DFT results

Q: What does v2-sregTM give for CaWO4 [I41/a] (+0.75% biaxial strain in the (001) plane)?
A: The computed lowest direct bandgap is 4.327 eV.